Calculated properties

one Ga atom on free-standing monolayer 1H-MoSe2 with a vacancy of one Mo and three of its Se neighbours (cut from the upper face), where it lands from above
functional: r2SCAN+rVV10
remark: this method missed its lab check
atom height above the monolayer mid-plane: 2.50 Å